Calculated properties

TaWCo4Al2 (No. 123) / TPSS (remark: doubtful) / formation energy per atom: -0.4 eV per atom
CsPbBr3 (No. 167) / r2SCAN-L / formation energy per atom: -1.6 eV per atom
CrFCl2 (Immm) / RPA@r2SCAN (remark: doubtful: it includes the strain energy of another functional's geometry) / formation energy per atom: -1.9 eV per atom
Cs3RhO4 (No. 139) / AM05 (remark: doubtful: it includes the strain energy of another functional's geometry) / formation energy per atom: -1.2 eV per atom
CsPH (C2/m) / RPA@r2SCAN / formation energy per atom: -0.4 eV per atom
MnIn (No. 123) / DFT-r2SCAN / formation energy per atom: 0.0 eV per atom
SrWF6 (No. 225) / DFT-r2SCAN / formation energy per atom: -3.1 eV per atom
YNbSe4 (No. 15) / DFT-PBEsol / formation energy per atom: -1.1 eV per atom
Pb3HgSTe3 (No. 160) / DFT (LDA) / formation energy per atom: -0.4 eV per atom
Pd2AuIn (P42/mmc) / DFT-r2SCAN / formation energy per atom: -0.4 eV per atom
PbSnGePAs (No. 1) / DFT-r2SCAN / formation energy per atom: 0.0 eV per atom
Hf3S5Te (No. 156) / rev-vdW-DF2 / formation energy per atom: -1.6 eV per atom
Ga5P2AsSb2 (I-4m2) / DFT-PBEsol / formation energy per atom: -0.2 eV per atom
Ag7Al (No. 69) / r2SCAN+SOC / formation energy per atom: 0.0 eV per atom
GeSb2S4 (No. 119) / PET-MAD-S 1.6 (machine-learned potential) (remark: doubtful: it includes the strain energy of another functional's geometry) / formation energy per atom: -0.1 eV per atom
Pd2Si3 (No. 194) / DFT-HSE06 / formation energy per atom: -0.4 eV per atom
ordered Ta0.5Nb0.5C (No. 12) / revTPSS (remark: doubtful: it includes the strain energy of another functional's geometry) / formation energy per atom: -0.5 eV per atom
Ni3AgCu2Au2 (No. 160) / DFT-HSE06 (remark: doubtful: it includes the strain energy of another functional's geometry) / formation energy per atom: 0.2 eV per atom
Mn3CoSn4 (P4/mmm) / DFT-r2SCAN / formation energy per atom: 0.2 eV per atom
In4AlPAs4 (No. 8) / DFT-PBEsol / formation energy per atom: -0.2 eV per atom
NiO2F (No. 20) / RPA@r2SCAN (remark: doubtful: it includes the strain energy of another functional's geometry) / formation energy per atom: -0.7 eV per atom
NaScS2 (P63/mmc) / DFT-PBEsol / formation energy per atom: -1.8 eV per atom
C13P2 (No. 166) / PET-MAD-S 1.6 (machine-learned potential) / formation energy per atom: 0.8 eV per atom
TiIn2AlO6 (R3) / r2SCAN-L (remark: doubtful: it includes the strain energy of another functional's geometry) / formation energy per atom: -2.4 eV per atom
Mg4SSe3 (Pmm2) / DFT-HSE06 / formation energy per atom: -1.4 eV per atom
Na2PdCl6 (No. 148) / PET-MAD-S 1.6+D3(BJ) (machine-learned potential) / formation energy per atom: -1.3 eV per atom
Mg2CdH6 (No. 225) / DFT-r2SCAN / formation energy per atom: 0.4 eV per atom
RbZn2Br5 (No. 5) / SOGGA / formation energy per atom: -1.2 eV per atom
Ag2B2S2TeSe (No. 5) / rev-vdW-DF2 / formation energy per atom: -0.2 eV per atom
MgCd2Y3Au2Ag (No. 40) / DFT-HSE06 (remark: doubtful: it includes the strain energy of another functional's geometry) / formation energy per atom: -0.6 eV per atom
ZrIr2Si (No. 63) / vdW-DF2 (remark: doubtful: it includes the strain energy of another functional's geometry) / formation energy per atom: -0.7 eV per atom
Ru4Rh (No. 87) / SevenNet-l3i5 (machine-learned potential) / formation energy per atom: 0.1 eV per atom